DFT results

WLaBa3As5 (No. 2) by r²SCAN → density 5.66 g/cm³, cohesive energy 4.40 eV/atom
FeIn2Se4 (I-4) by r2SCAN+rVV10 → density 5.29 g/cm³, cohesive energy 3.57 eV/atom
Cu2SiO3 (I4/mmm) by r²SCAN → density 3.51 g/cm³, energy above competing phases 154 meV/atom, cohesive energy 5.11 eV/atom
TiPtF4 (No. 14) by r2SCAN+U → density 6.57 g/cm³, energy above competing phases 88 meV/atom, states at Fermi level 0.33 per eV per atom
SnGa2O3 (No. 10) by r2SCAN+rVV10 → density 6.35 g/cm³, energy above competing phases 49 meV/atom, cohesive energy 4.75 eV/atom, states at Fermi level 0.10 per eV per atom
ScGaTe2Se (C2/m) by r2SCAN+rVV10 → density 5.17 g/cm³, energy above competing phases 45 meV/atom, cohesive energy 4.04 eV/atom
VIrBi2Te6 (No. 143) by r2SCAN+rVV10 → density 7.91 g/cm³, energy above competing phases 79 meV/atom, cohesive energy 3.55 eV/atom, states at Fermi level 0.44 per eV per atom
NaCl-type tin(II) selenide by vdW-DF3-opt2 → density 6.04 g/cm³, energy above competing phases -90 meV/atom, states at Fermi level 0.01 per eV per atom [experiment: SnSe (orthorhombic distorted rock salt, Pnma): density = 6.18 g/cm³ (300 K)]
Zr2ThSe3S3 (No. 157) by r2SCAN+rVV10 → density 5.33 g/cm³, energy above competing phases 102 meV/atom, cohesive energy 5.71 eV/atom
KOsBeH7 (P321), no spin by r²SCAN → density 3.85 g/cm³, cohesive energy 3.10 eV/atom
Cr5Mg2C3 (No. 11) by r²SCAN → density 4.91 g/cm³, energy above competing phases 64 meV/atom, cohesive energy 4.31 eV/atom, states at Fermi level 0.44 per eV per atom
CaAs2 (No. 12) by r²SCAN → density 4.17 g/cm³, cohesive energy 3.41 eV/atom, states at Fermi level 0.138 per eV per atom
NbHf5C6 (No. 12) by r²SCAN → density 11.95 g/cm³, energy above competing phases -4 meV/atom, cohesive energy 8.02 eV/atom, states at Fermi level 0.16 per eV per atom
Ni2SbP (No. 57) by r2SCAN+rVV10 → density 7.72 g/cm³, energy above competing phases 82 meV/atom, cohesive energy 4.36 eV/atom, states at Fermi level 0.48 per eV per atom
Sn3AlMn2Si3 (No. 139) by r²SCAN → density 6.09 g/cm³, energy above competing phases 106 meV/atom, cohesive energy 3.84 eV/atom, states at Fermi level 0.24 per eV per atom
InYBa3Sb4 (No. 19) by r²SCAN → density 5.21 g/cm³, energy above competing phases 67 meV/atom, cohesive energy 3.66 eV/atom
TaRh3Si (C2/m) by r²SCAN → density 12.26 g/cm³, energy above competing phases 26 meV/atom, cohesive energy 6.53 eV/atom, states at Fermi level 0.48 per eV per atom
PAt3O4 (No. 60) by r2SCAN+rVV10 → density 6.61 g/cm³, energy above competing phases 53 meV/atom
GaBiO3 (No. 6) by r2SCAN+rVV10 → density 8.45 g/cm³, cohesive energy 4.53 eV/atom
Nb3Li2O3 (No. 139) by r²SCAN → density 6.12 g/cm³, energy above competing phases 365 meV/atom, cohesive energy 5.49 eV/atom, states at Fermi level 0.54 per eV per atom
Mg2NF (No. 164) by r²SCAN → density 2.82 g/cm³, cohesive energy 4.10 eV/atom [experiment: Mg2NF (tetragonal, I41/amd): density = 3.07 g/cm³ (X-ray density, powder X-ray diffraction)]
Bi2S6O21 (No. 2) by r2SCAN+rVV10 → density 4.16 g/cm³, energy above competing phases -39 meV/atom, cohesive energy 4.29 eV/atom
Pt2RhMn2Li (No. 123) by r²SCAN → density 11.98 g/cm³, energy above competing phases 172 meV/atom, cohesive energy 4.58 eV/atom, states at Fermi level 0.41 per eV per atom
Au3W2P5 (No. 31) by r2SCAN+rVV10 → density 11.60 g/cm³, energy above competing phases 50 meV/atom, cohesive energy 4.82 eV/atom, states at Fermi level 0.20 per eV per atom